Calculated properties

Task: estimate the HSE06 on r2SCAN geometries result for an O atom (bonded to 1 Ga and 2 Zn at 1.84 to 1.94 Å) in In-Ga-Zn oxide (amorphous, 1:3:2 metal atomic ratio) (no defects, quench #2) (remark: such values missed their lab check; a learned potential made the glass).
Answer: quadrupole coupling C_Q of ¹⁷O 3.99 MHz

Task: estimate the r2SCAN with semicore states result for an O atom (bonded to 4 In at 2.09 to 2.28 Å) in non-crystalline In2O3 (no defects, quench #1) (remark: such values missed their lab check; a learned potential made the glass).
Answer: quadrupole coupling C_Q of ¹⁷O 2.41 MHz

Q: What does LAK on r2SCAN geometries give for an O atom (bonded to 3 In and 2 Zn; 2.63 Å from the defect) at interstitial H (charge -1; as H on metal; nearest metals Zn at 1.6 Å, Zn at 1.7 Å, In at 2.9 Å, In at 3.1 Å and Zn at 3.3 Å) in amorphous In-Ga-Zn oxide (In:Ga:Zn = 2:1:3) (remark: such values missed their lab check; a learned potential made the glass; usually not the lowest form at this charge)?
A: The quadrupole coupling C_Q of ¹⁷O is -0.87 MHz.

Q: What does HSE06 on r2SCAN geometries give for an O atom (bonded to 1 In and 2 Zn; 2.74 Å from the defect) at an O vacancy holding one H (charge +1; as H on metal; the missing O was bonded to 4 In; nearest metals In at 1.9 Å, In at 2.3 Å, In at 2.3 Å, In at 2.4 Å and In at 3.8 Å) in amorphous In-Ga-Zn oxide (In:Ga:Zn = 5:1:6) (remark: such values missed their lab check; a learned potential made the glass)?
A: The quadrupole coupling C_Q of ¹⁷O is -5.71 MHz.

Q: What does r2SCAN give for an O atom (bonded to 1 In, 1 Ga and 2 Zn; 1.93 Å from the defect) at an O vacancy (charge +2; the missing O was bonded to 1 Ga and 3 Zn; nearest metals Zn at 1.8 Å, Ga at 2.0 Å, Zn at 2.8 Å, Zn at 2.8 Å and In at 3.5 Å) in a-InGaZnO4 (low density, 5.24 g/cc) (remark: such values missed their lab check; a learned potential made the glass; includes a lasting rearrangement of the glass)?
A: The quadrupole coupling C_Q of ¹⁷O is 4.32 MHz and the field-gradient asymmetry η is 0.76.

Task: estimate the LAK on r2SCAN geometries result for an O atom (bonded to 1 In, 1 Ga and 2 Zn; 3.36 Å from the defect) at interstitial H (charge +1; as a hydroxyl; nearest metals Ga at 2.3 Å, Ga at 2.3 Å, Zn at 2.4 Å, Zn at 2.5 Å and In at 2.6 Å) in In-Ga-Zn oxide (amorphous, 2:2:1 metal atomic ratio) (remark: such values missed their lab check; a learned potential made the glass; includes a lasting rearrangement of the glass).
Answer: quadrupole coupling C_Q of ¹⁷O -3.46 MHz

Task: estimate the HSE06 on r2SCAN geometries result for an O atom (bonded to 4 In at 2.12 to 2.26 Å) in amorphous In-Ga oxide (In:Ga = 3:1) (defect-free, quenched sample 1) (remark: such values missed their lab check; a learned potential made the glass).
Answer: quadrupole coupling C_Q of ¹⁷O 1.02 MHz

Q: What does LAK on r2SCAN geometries give for an O atom (bonded to 2 In and 1 Ga; 2.57 Å from the defect) at an O vacancy holding one H (charge +1; as H on metal; the missing O was bonded to 3 In and 1 Zn; nearest metals In at 2.0 Å, In at 2.2 Å, Zn at 2.3 Å, In at 2.4 Å and Zn at 3.2 Å) in amorphous In-Ga-Zn oxide (In:Ga:Zn = 4:1:1) (remark: such values missed their lab check; a learned potential made the glass)?
A: The quadrupole coupling C_Q of ¹⁷O is 4.73 MHz.